formula, symmetry, theory, result
Ni3Sn3Sb, Cm, DFT-PBE, density of states within about 0.2 eV of the Fermi energy 0.453 states/eV per atom
Ru2IrNiSi8, "P2/m, no. 10", DFT-PBEsol, enthalpy of formation -0.43 eV atom⁻¹